Calculated properties

Q: What does r2SCAN meta-GGA give for beta-O₂Re (spin-unpolarized)?
A: The ρ is 11.66 g/cm^3, the cohesive energy is 6.04 eV atom⁻¹ and the D(EF) is 0.29 per eV per atom.
Experiment gives O2Re (orthorhombic, Pbcn) a density of 11.4 g/cm³.

Q: What does DFT (PBE) give for tetragonal CLaRe in P4₂/mmc, No. 131?
A: The V/N is 19.4 Å^3/atom.

Q: What does HSE06 hybrid DFT give for tetragonal H₄Mg₄NiSi in P-42m, No. 111?
A: The calculated energy gap is 0.00 eV.

Q: What does r2SCAN meta-GGA give for Li2SmTl4 in Pmma?
A: The V/N is 23.8 Å^3/atom.

Q: What does r2SCAN+rVV10 give for orthorhombic AsAt₃CdMg₂ in Pmm2, No. 25?
A: The ρ is 5.49 g/cm^3.

Q: What does PET-MAD, harmonic (on a structure that the potential relaxed and DFT didn't) give for orthorhombic AsFSr₂ in Pmmn, No. 59?
A: The frequency of the softest zone-centre optic mode with a machine-learning interatomic potential (negative when imaginary) is 56 1/cm, the highest zone-centre mode wavenumber from an ML force field neglecting LO/TO splitting is 286 1/cm, the MLIP-predicted frequency of the softest cell-doubling mode (negative for an unstable mode) is 26 1/cm, the largest imaginary phonon frequency from a machine-learning potential (given as negative, 0 if none) is 0 1/cm, the highest phonon wavenumber calculated with a machine-learning force field is 305 1/cm and the average phonon frequency from a machine-learning interatomic potential is 143 1/cm.

Q: What does r2SCAN+rVV10 give for KZn4P3 in R-3m?
A: The B0 is 59 GPa.

Task: estimate the r2SCAN+rVV10 result for monoclinic Fe₃KO₆ in C2/m, No. 12.
Answer: ΔHf -1.56 eV atom⁻¹

Task: estimate the r2SCAN+U result for B-O₅V₂.
Answer: ρ 4.23 g/cm^3
As measured, O5V2 (rhombic, Pmmn) has a density of 3.357 g/cm³ (291 K).

Task: estimate the a study of an altermagnet's splitting in HSE06 (with r2SCAN's k-mesh correction) result for RbFeCl3 in I4/mcm (remark: from a coarse k-mesh).
Answer: average altermagnetic spin splitting (HSE06) 0.062 eV

Q: What does r2SCAN+U give for orthorhombic FeHfO₃ in Pnma, No. 62?
A: The V/N is 11.5 Å^3/atom.

Q: What does r2SCAN+U give for orthorhombic F₅FeMn₂O in Pmn2₁, No. 31?
A: The maximum on-site magnetic moment is 4.26 μ_B, the magnetisation μ0M is 0.00 T and the E(lowest non-FM order) − E(FM) is -88 meV per magnetic atom.

Q: What does r2SCANh give for hexagonal Ca₆GaN₅ in P6₃/mcm, No. 193?
A: The calculated smallest direct gap is 1.77 eV, the ρ is 3.05 g/cm^3 and the energy relative to competing phases is -18 meV/atom.

Q: What does DFT (PBE) give for orthorhombic ILaSe in Pnma, No. 62?
A: The ρ is 6.03 g/cm^3, the energy relative to competing phases is 46 meV/atom and the cohesive energy is 4.50 eV atom⁻¹.

Task: estimate the DFT (PBE) result for HoRhPb in P-62m (remark: 4f moments left out).
Answer: magnetic moment per atom 0.00 μB/atom

Task: estimate the HSEsol result for monoclinic Mg₂P₂Zn in P2₁/c, No. 14.
Answer: calculated energy gap 1.43 eV

Q: What does HSE06 hybrid DFT give for Hg4AsSeBr in R3m?
A: The calculated smallest direct gap is 1.94 eV.

Task: estimate the DFT (PBEsol) result for BiMnVO5 in P-1.
Answer: ΔHf -1.84 eV atom⁻¹

Q: What does DFT (PBE) give for orthorhombic CaNO₂Ta in Pmc2₁, No. 26?
A: The V/N is 12.5 Å^3/atom.

Q: What does r2SCAN+U+rVV10 give for tetragonal CdFeI₄ in I-4, No. 82?
A: The V/N is 39.1 Å^3/atom.

Task: estimate the r2SCAN meta-GGA result for Mn2Pt in Pnma.
Answer: magnetic moment per atom 0.00 μB/atom

Q: What does DD-r2SCANH give for trigonal BeFO₃P in P3m1, No. 156?
A: The calculated energy gap is 12.32 eV.

Task: estimate the r2SCAN+rVV10 result for YMnB in P4/nmm.
Answer: ρ 5.17 g/cm^3, energy relative to competing phases 51 meV/atom, cohesive energy 5.03 eV atom⁻¹ and D(EF) 0.54 per eV per atom

Q: What does DFT (PBE) give for cubic Au₂LuTm in Fm-3m, No. 225 (remark: 4f moments left out)?
A: The magnetic moment per atom is 0.00 μB/atom.